{"formula": "La3Cd2", "sg": "I4/mmm", "xc": "r²SCAN+SOC", "D(E) averaged from about 0.2 eV below to about 0.2 eV above EF [states/eV per atom]": 1.267}
{"formula": "ZrCo2P2", "sg": "I4/mmm", "xc": "r²SCAN+rVV10", "D(E) averaged from about 0.2 eV below to about 0.2 eV above EF [states/eV per atom]": 0.323, "spin polarisation in the vicinity of the Fermi level [%]": -11.98, "largest single-site spin moment (m_max) [Bohr magnetons]": 0.697}
{"formula": "V2ZrS5Te", "sg": "P3m1", "case": "on the lattice of V2MoS5Te", "xc": "r²SCAN+rVV10", "D(E) averaged from about 0.2 eV below to about 0.2 eV above EF [states/eV per atom]": 0.332, "spin polarisation in the vicinity of the Fermi level [%]": -44.05, "largest single-site spin moment (m_max) [Bohr magnetons]": 0.947}
{"formula": "YbHgSn", "sg": "P63mc", "xc": "HSE06", "remark": "doubtful", "D(E) averaged from about 0.2 eV below to about 0.2 eV above EF [states/eV per atom]": 0.112}
{"formula": "CrIr3", "sg": "Pm-3m", "case": "+1.5% biaxial strain in the (110) plane", "xc": "HSE06", "remark": "doubtful", "D(E) averaged from about 0.2 eV below to about 0.2 eV above EF [states/eV per atom]": 0.512, "spin polarisation in the vicinity of the Fermi level [%]": 39.27, "largest single-site spin moment (m_max) [Bohr magnetons]": 2.969}
{"formula": "TiSi2-type TiGe2", "xc": "rev-vdW-DF2", "D(E) averaged from about 0.2 eV below to about 0.2 eV above EF [states/eV per atom]": 0.370}
{"formula": "FeRu3", "sg": "C2/m", "xc": "LDA", "remark": "not the ground state", "D(E) averaged from about 0.2 eV below to about 0.2 eV above EF [states/eV per atom]": 1.320, "mean carrier speed at the Fermi energy [10⁵ m/s]": 3.782, "spin polarisation in the vicinity of the Fermi level [%]": -11.53, "largest single-site spin moment (m_max) [Bohr magnetons]": 1.688}
{"formula": "Sr2IrNi", "sg": "R3m", "xc": "HSEsol", "D(E) averaged from about 0.2 eV below to about 0.2 eV above EF [states/eV per atom]": 0.640, "mean carrier speed at the Fermi energy [10⁵ m/s]": 4.323}
{"formula": "TiO", "sg": "P-62m", "case": "-1.6% biaxial strain in the (10-10) plane", "xc": "LDA", "D(E) averaged from about 0.2 eV below to about 0.2 eV above EF [states/eV per atom]": 0.139, "E_strained − E_unstrained [meV atom⁻¹]": 8.210, "half-trace of the in-plane stress tensor (compression negative) [GPa]": -8.529}
{"formula": "Zn3RhGa2", "sg": "Immm", "xc": "r2SCAN", "D(E) averaged from about 0.2 eV below to about 0.2 eV above EF [states/eV per atom]": 0.327}
{"formula": "HfRuNiZn", "sg": "Pmmm", "xc": "rSCAN", "D(E) averaged from about 0.2 eV below to about 0.2 eV above EF [states/eV per atom]": 0.203, "mean carrier speed at the Fermi energy [10⁵ m/s]": 4.430}
{"formula": "Au3In", "sg": "I4/mmm", "xc": "PBEsol", "D(E) averaged from about 0.2 eV below to about 0.2 eV above EF [states/eV per atom]": 0.305, "mean carrier speed at the Fermi energy [10⁵ m/s]": 10.89, "free-carrier plasma energy averaged over all directions [eV]": 7.575, "ab-plane unscreened plasma frequency [eV]": 7.904, "free-carrier plasma energy in the c direction [eV]": 6.872, "mean ρ0 × λ over crystal directions [10⁻¹⁶ Ω m²]": 10.50}